| Crystal | Case | Theory | Remark | Isotropic ¹H hyperfine coupling [MHz] | Principal ¹H hyperfine value (smallest in size) [MHz] | Principal ¹H hyperfine value (middle in size) [MHz] | Principal ¹H hyperfine value (largest in size) [MHz] |
|---|---|---|---|---|---|---|---|
| amorphous InGaZnO4 of low density (5.53 g/cm³) | H atom (neighbours Zn at 1.61 Å (which has 3 O), In at 2.13 Å (4 O); nearest O at 2.50 and 2.81 Å) at an O vacancy with one H 2.6 Å away (charge 0; as H on metal; the missing O was bonded to 1 Ga and 3 Zn; the metals nearest to the vacant site are Ga at 2.0 Å, Zn at 2.3 Å, Zn at 2.6 Å, Zn at 2.8 Å and Zn at 3.3 Å) | HSE06 on r2SCAN geometries | not checked against measurements; a learned potential made the glass; the structure isn't a minimum in HSE06; it may ionize in a larger cell; this form is never the stable one in HSE06 | 18.7 | 17.1 | 17.2 | 21.9 |
| Ga-Zn-O in the amorphous phase (Ga:Zn at. ratio 1:1) | H atom (neighbours Ga at 1.55 Å (which has 3 O); nearest O at 2.54 and 2.73 Å) at an O vacancy holding one H (charge 0; as H on metal; the missing O was bonded to 2 Ga and 1 Zn; nearest metals Ga at 1.8 Å, Ga at 1.8 Å, Ga at 3.5 Å, Zn at 3.6 Å and Zn at 3.6 Å) | DFT-r2SCAN | not checked against measurements; a learned potential made the glass; this form is never the stable one in HSE06 | 136 | 130 | 132 | 147 |